First-principles data

Q: What does DFT-r2SCAN give for Ti$_{3}$GaN (Pm$\bar{3}$m, cubic)?
A: The volume per atom is 13.7 Å^3/atom.

Q: What does r2SCAN+rVV10 give for Sc$_{2}$ZrO (100) (Cmmm, orthorhombic)?
A: The work function is 3.63 eV.